Computed values

Task: estimate the PBEsol ΔSCF on r2SCAN+rVV10 geometries result for a surface Ru atom (bonded to 9 Ru, and to W of the adsorbate; 1.3 Å below the adsorbate-free surface's top heavy atom) beside reacted WCl6 (split into Cl4W (on O and Ru) and 2 × Cl (on Ru)) on Ru(0001)-p(2×2)-O (θ = 1/4, hcp sites) (adsorption density 0.99 nm⁻²) (remark: its lab check passed, but had no case like this; other products may be lower).
Answer: BE(Ru 3d5/2) relative to the Fermi edge with single-line experimental calibration 279.81 eV and ΔBE(Ru 3d5/2) vs. the substrate peak -0.18 eV